Simulation summary

r2SCAN run on BaIn₂Te₄ in I422 finished: calculated E_gap = 1.3 eV
Boltzmann equation in r2SCAN run on RbCaAs in P4/nmm, temperature: 300 finished: directionally averaged lattice contribution to the thermal conductivity at 300 K (DFT, r2SCAN) = 1.6 W/(m·K), minimum principal component of κph(300 K) from the BTE at the r²SCAN level = 0.87 W/(m·K), highest-to-lowest directional ratio of lattice thermal conductivity κl at 300 K obtained by solving the BTE with r2SCAN force constants = 2.29, average phonon linewidth-to-frequency ratio at 300 K from the Boltzmann transport equation with r2SCAN = 3.2 %, off-diagonal share of the lattice thermal conductivity at 300 K from r2SCAN Boltzmann transport = 5 %